First-principles data

amorphous indium-zinc oxide (2:1 In:Zn), In atom (neighbours O at 2.06, 2.07, 2.18 and 2.23 Å; H at 1.83 Å; nearest metal Zn at 3.22 Å; 1.83 Å from the defect) at an O vacancy holding one H (charge -1; as H on metal; the missing O was bonded to 3 In; nearest metals In at 1.8 Å, In at 2.0 Å, In at 3.0 Å, In at 3.5 Å and Zn at 3.5 Å) by LAK ΔSCF on r2SCAN geometries (remark: not checked against measurements; a learned potential made the glass; it may ionize in a larger cell; metals trap two of the electrons, and in HSE06 such forms are almost never as stable as charge +1; includes a lasting rearrangement of the glass; without the cell's charged background, about 0.2 eV higher per unit of positive charge) -> indium 3d core-level binding energy minus its mean value in the film without defects -0.17 eV
amorphous In2O3, In atom (neighbours O at 2.06, 2.10, 2.15, 2.17 and 2.18 Å; nearest metal In at 2.93 Å; 2.42 Å from the defect) at an O vacancy (charge +2; the missing O was bonded to 4 In; nearest metals In at 2.4 Å, In at 2.4 Å, In at 2.4 Å, In at 2.5 Å and In at 3.1 Å) by r2SCAN ΔSCF (remark: not checked against measurements; a learned potential made the glass; without the cell's charged background, about 0.2 eV higher per unit of positive charge) -> indium 3d core-level binding energy minus its mean value in the film without defects 0.06 eV
amorphous indium-zinc oxide (5:1 In:Zn), nearest metal to an H on metal at an O vacancy holding one H (charge -1; with two electrons trapped on metals) by r2SCAN ΔSCF (remark: not checked against measurements; a learned potential made the glass; without the cell's charged background, about 0.2 eV higher per unit of positive charge; most sites may ionize in a larger cell; some sites aren't minima in HSE06; most sites are probably less stable than at charge +1) -> average In 3d binding energy shift for 11 sites occupied by In, with respect to the In average in the defect-free film -0.05 eV, In 3d binding energy minus its mean value in the defect-free film (minimum over 11 In sites) -0.62 eV, shift in In 3d core-electron binding energy (ΔCEBE) from the In average of the film without defects, maximum of 11 indium sites 0.41 eV, average In 3d binding energy of the 7 sites bonded to 4 O and 1 H minus the average for In in the defect-free film 0.05 eV, average In 3d binding energy of the 3 sites bonded to 5 O and 1 H minus the average for In in the defect-free film -0.27 eV
amorphous In-Ga oxide (In:Ga = 2:1), In atom (neighbours O at 2.11, 2.15, 2.21, 2.26 and 2.26 Å; H at 1.85 Å; nearest metal Ga at 3.01 Å; 1.85 Å from the defect) at an O vacancy holding one H (charge -1; as H on metal; the missing O was bonded to 2 In and 1 Ga; nearest metals In at 1.9 Å, In at 2.0 Å, Ga at 2.8 Å, In at 3.4 Å and In at 3.4 Å) by r2SCAN ΔSCF (remark: not checked against measurements; a learned potential made the glass; it may ionize in a larger cell; metals trap two of the electrons, and in HSE06 such forms are almost never as stable as charge +1; includes a lasting rearrangement of the glass; without the cell's charged background, about 0.2 eV higher per unit of positive charge) -> indium 3d core-level binding energy minus its mean value in the film without defects -0.29 eV